Calculated properties

When loss of one H atom from adsorbed Ni(CH$_2$CHCH$_2$)$_2$ to the surface, forming Ni(CH$_2$CHCH$_2$)(CH$_2$CHCH)* and H*, on Si-terminated NiSi$_2$(111) is calculated with rev-vdW-DF2 (remark: this method missed its lab check), the activation barrier from the adsorbed reactant is 1.34 eV and the energy of the transition state relative to the gas-phase reactant is -1.55 eV.
We ran ωB97M-V//PBE0-D3(BJ) in PySCF on the gas-phase reaction Re(CO)5 → Re(CO)4 + CO (remark: not checked against measurements) and found that its bond dissociation enthalpy at 298 K is 197.3 kJ/mol.
When gaseous SiEt(OMe)⁻ (doublet, anion of: ethyl(methoxo)silicon) is calculated with ωB97X-D3(BJ), the Si-C distance (center to ligand) is 1.943 Å, the Si-O distance is 1.750 Å and the C-Si-O angle is 94 degrees.
We ran r2SCAN+rVV10 on a lone gold (Au) atom on free-standing pristine monolayer 1H-WSe$_2$, lattice stretched 6% in both in-plane directions (as adsorbed, periodic sheet model with 81 atoms) and found that its highest filled level relative to the vacuum (on the atom's side) is -5.04 eV and its lowest empty level relative to the vacuum (on the atom's side) is -4.62 eV.
When substitutional aluminum (Al_In) with additional hydrogen near the a-Al$_2$O$_3$/a-In$_3$GaZn$_2$O$_8$ heterointerface (a-In$_3$GaZn$_2$O$_8$ side of interface 1, d = 2.3 Å) is calculated with HISS (remark: one site in one model; one charge is only metastable; the same calculation in HSE06 missed its lab check), the transition level above valence band of amorphous In3GaZn2O8 (+1/0) is 4.80 eV.
We ran hybrid DFT (HSE06) on an O vacancy near the interface of amorphous HfO2 on amorphous InGaZn4O7 (5.1 Å into the amorphous InGaZn4O7 from interface 2, at a site bonded to 2 Ga + 2 Zn, Fermi level at the VBM of amorphous InGaZn4O7, against O2 molecules) (remark: one site in one model; the defect moves or rebonds away from this site; a lower structure may be missing; not checked against measurements) and found that its formation energy (charge +2) is -1.98 eV.
When the reaction RuCpEt(CO)2 → C9H9O2Ru* + H* (by C-H scission; RuCpEt(CO)2 = dicarbonyl(cyclopentadienyl)(ethyl)ruthenium) at a full inhibitor layer of butanethiol (bound by BuSH → C4H9S* + ½ H2; 5.7 per nm²), less one molecule per cell, on clean Ru(0001) (A = 1.57 nm² per cell) is calculated with optB88-vdW//r2SCAN+rVV10 (remark: not checked against measurements; an unconfirmed saddle), the transition-state energy (relative to the separated reactants) is 0.84 eV, the activation barrier (from the adsorbed state) is 1.65 eV and the shift of the transition-state energy by the inhibitor (inhibited less uninhibited surface, each at its best site) is 3.06 eV.
We ran scalar-relativistic r2SCAN on an isolated neutral N–Sn atom pair (lowest-energy electronic solution found) and found that its highest occupied orbital energy (1 Å apart) is -2.33 eV, its highest occupied orbital energy (1.1 Å apart) is -3.42 eV, its highest occupied orbital energy (1.2 Å apart) is -4.57 eV, its highest occupied orbital energy (1.3 Å apart) is -5.49 eV, its highest occupied orbital energy (1.4 Å apart) is -6.15 eV and its highest occupied orbital energy (1.5 Å apart) is -6.61 eV.
We ran HSE06 ΔSCF on r2SCAN geometries on Ge on Si's site next to S on Si's site in diamond cubic Si in Fd-3m (charge +2, atom: Si with 3 Si at 2.36 Å and 1 S at 2.40 Å, 2.4 Å from the defect) (remark: such values missed their lab check; one k-point can split like atoms by about 0.3 eV; the frozen core may make Si's shifts 10 to 20% too large) and found that its core-level Si 2p binding-energy shift (relative to the perfect crystal) is 1.64 eV.
When the exchange reaction CuI(g) + SiH$_2$Cl$_2$(g) → CuCl(g) + SiH$_2$ClI(g) is calculated with CCSD(T)//ωB97X-D3(BJ) (remark: not checked against measurements), the reaction enthalpy at 298 K is 58.1 kJ/mol.
We ran DFT-PBEsol on perovskite SrTiO3 with 1 Mg for Ti and 2 Ta for Ti in 4 formula units (lowest arrangement found, stress-free, space group P1, pseudocubic axes a ≤ b ≤ c, single domain at 0 K and fixed strain) (remark: the same calculation in r2SCAN+rVV10 missed its lab check; omits the quantum motion that keeps real SrTiO3 non-polar) and found that its permittivity between fields of ±1 MV/cm (along b) is 127, its polarization induced by 1 MV/cm (along b, in the stiffer sense) is 10.25 μC/cm², its energy density stored at 1 MV/cm (along b, in the stiffer sense) is 3.27 J/cm³, its polarization induced by 1 MV/cm (along b, in the softer sense) is 12.11 μC/cm² and its energy density stored at 1 MV/cm (along b, in the softer sense) is 3.21 J/cm³.
When a w-GaN(0001) capacitor (Cu(111) electrodes, shorted, V = 0) (film thickness 8 cation planes, face-centered cubic copper strained in-plane to match the film, atomically sharp interfaces, single-domain state) is calculated with r2SCAN+rVV10 (remark: not checked against measurements), the out-of-plane polarization in the film's middle as a share of the bulk's is 100 %.
We ran DFT (r2SCAN) on a suspended (10$\bar{1}$0)-oriented film, 3.08 nm in thickness, of hexagonal MoP in P$\bar{6}$m2, no. 187 (22-atomic-layer slab, asymmetrically terminated, topmost layer P, 300 K, J ∥ [1$\bar{2}$10]) (remark: not checked against measurements) and found that its ballistic conductance per width (Fermi level shifted by -0.2 eV) is 23.2 G₀/nm, its ballistic conductance per width (Fermi level shifted by -0.1 eV) is 21.6 G₀/nm, its ballistic conductance per width (Fermi level shifted by +0.1 eV) is 21.3 G₀/nm and its ballistic conductance per width (Fermi level shifted by +0.2 eV) is 21.4 G₀/nm.
We ran PBE0-D3(BJ)//ωB97X-D3(BJ) on the gas-phase oxidative addition Rh(EtCp) + H2 → RhH2(EtCp) (remark: the same calculation in ωB97M-V missed its lab check on activation energies; DFT didn't confirm the whole path) and found that its transition-state enthalpy at 298 K (relative to the separated reactants, triplet path, step 2 of 2) is -32.8 kJ/mol.
When one impact of a neutral 25 eV F atom on clean W(110) (normal incidence, aimed 0.1 Å from the topmost W atom, impact parameters 0.10 Å to top-layer W and 1.48 Å to W lying 2.1 Å below the top, slab temperature 0 K) is calculated with r2SCAN molecular dynamics (remark: the pseudopotentials make the closest collision's repulsion too high; one trajectory, not a mean), the kinetic energy of the atoms that stay (at the run's end, after 148 fs) is 3.28 eV, the gain in potential energy (at the run's end, after 148 fs) is 4.21 eV and the energy carried off by the damping that stands for the surrounding solid (at the run's end, after 148 fs) is 0.08 eV.
We ran r2SCAN + T-matrix and Boltzmann transport on a vanadium-for-C substitution in 4H-SiC (4H, C k site, +3 charge state, off-center V, resembling a vacancy–interstitial pair, free-carrier scattering neglected, defect concentration 1×10²⁰ cm⁻³, 300 K, RTA) (remark: this method missed its lab check on dopants that give free carriers; the defect's scattering is probably a little low) and found that its phonon frequency (below which 50% of the heat is carried) is 2.2 THz and its phonon mean free path (below which 50% of the heat is carried) is 2200 nm.
When the $\mathrm{Co_{i}}$ defect in cubic In$_3$AlAs$_4$ in P$\bar{4}$3m, no. 215 (alloy with an ordered atomic arrangement) is calculated with hybrid DFT (HSE06) (remark: a lower state may be missing; spin-orbit coupling matters here, and is left out; less sure for a partly filled d or f shell; a charge may not be stable; this method missed its lab check), the transition level above valence band (+2/+1) is 0.28 eV and the transition level below conduction band (+2/+1) is 0.76 eV.
We ran ωB97M(2)//PBE0-D3(BJ) on the gas-phase reaction CoF2 + SiH4 → CoHF + SiH3F (remark: not checked against measurements) and found that its reaction enthalpy at 298 K is -7.0 kJ/mol.
We ran DFT (r2SCAN) on an O atom (bonded to 1 In and 3 Zn; 3.67 Å from the defect) at interstitial H (charge -1; as a hydroxyl; nearest metals Ga at 2.3 Å, Zn at 2.4 Å, Zn at 2.7 Å, Ga at 2.8 Å and In at 2.9 Å) in amorphous InGaZnO4 of low density (5.53 g/cm³) (remark: such values missed their lab check; a learned potential made the glass; metals trap two of the electrons, and in HSE06 such forms are almost never as stable as charge +1) and found that its quadrupole coupling C_Q of ¹⁷O is -1.31 MHz and its field-gradient asymmetry η is 0.47.
When neutral loss of OH on electron ionization of gaseous InCl$_2$(OH) (products: InCl$_2$⁺ + OH + 2 e⁻) is calculated with PBE0-D3(BJ)//ωB97X-D3(BJ) (remark: not checked against measurements), the thermochemical threshold energy at 0 K is 11.45 eV.
We ran RPBE//rev-vdW-DF2 on the bond scission of adsorbed C$_2$H$_5$ that gives CH$_3$* and CH$_2$* on the Si-terminated (111) surface of CoSi$_2$ (remark: not checked against measurements) and found that its reaction energy (each species adsorbed separately) is 0.28 eV.
We ran DFT (r2SCAN) on an H atom (neighbours Zn at 1.68 Å (which has 3 O), In at 1.84 Å (4 O); nearest O at 2.64 and 2.68 Å) at an O vacancy holding one H (charge +1; as H on metal; the missing O was bonded to 3 In and 1 Zn; nearest metals Zn at 1.7 Å, In at 2.2 Å, In at 2.5 Å, In at 2.6 Å and In at 3.4 Å) in amorphous In-Ga-Zn-O (In:Ga:Zn = 3:1:2) (remark: such values missed their lab check, which had only other elements; a learned potential made the glass; includes a lasting rearrangement of the glass) and found that its quadrupole coupling C_Q of ²H is 0.058 MHz and its field-gradient asymmetry η is 0.53.
We ran ωB97M-V//ωB97X-D3(BJ) on gaseous CdCl2 (name: cadmium dichloride) and found that its vertical ionization energy is 11.47 eV.
When the initial uptake of bis(tert-butylimido)bis(dimethylamido)molybdenum after the inhibitor 3-hexyne (100 Pa; a layer with a one-molecule gap in each cell wherever it stays) on bare TiN(100) versus amorphous SiO$_2$ with 4.1 OH per nm² (P$_{prec}$ = 10 Pa) is calculated with transition-state theory on rev-vdW-DF2//r2SCAN+rVV10 (no better than guessing on published processes) (remark: this method missed its lab check on sticking probabilities; first steps on ideal surfaces, not a film's selectivity; one patch of a glass that a learned potential made; the slab has a lower form; this approach missed its lab check on selectivity; uptake on SiO2 may be too high; uptake on TiN(100) is rough), the log10 of the uptake rate on TiN(100) over that on SiO2 (150 °C) is 0.0 and the log10 of the uptake rate on TiN(100) over that on SiO2 (250 °C) is 0.0.